Q: What does DFT-r2SCAN give for Sc2SiO7C [P-1]?
A: The energy offset between the first and second valence bands is 0.22 eV.

Q: What does DFT-r2SCAN give for GaCoMg2Ba [P4/mmm]?
A: The Ga 4p orbital occupancy per atom is 3.1 and the occupied Ga 4p band centre relative to EF is -1.90 eV.

Q: What does DFT-r2SCAN give for VH2 [I4/mmm]?
A: The principal component of the electric field gradient at the vanadium site is -0.63 ×10²¹ V/m², the EFG asymmetry parameter η at the V site is 0.00, the absolute value of the nuclear quadrupole coupling constant of vanadium is 0.791 MHz, the highest ν_NQR(V) is 0.169 MHz, the principal component of the electric field gradient at the hydrogen site is 0.04 ×10²¹ V/m² and the EFG asymmetry parameter η at the H site is 0.00.

Task: estimate the DFT-r2SCAN result for PdTi6N [P-1].
Answer: energy width ΔE of the hyperbolic window 0.00 eV and avg. Im ε_inter for λ from 800 to 2500 nm 43

Task: estimate the r²SCAN+U result for PuNaFr2Cl6 [Fm-3m].
Answer: volume 33 Å^3/atom

Task: estimate the DFT-r2SCAN result for GaAg2KF6 [P21/c].
Answer: electron band mass 0.52 mₑ

Task: estimate the DFT-r2SCAN result for Co9Hf2Sc [R-3m].
Answer: Sc magnetic moment -0.33 Bohr magnetons and Hf magnetic moment -0.33 Bohr magnetons

Q: What does DFT-r2SCAN give for HfNbBi [C2/m]?
A: The mean Bader charge on hafnium atoms is 0.90 e, the mean Bader charge on niobium atoms is -0.02 e and the mean Bader charge on bismuth atoms is -0.88 e.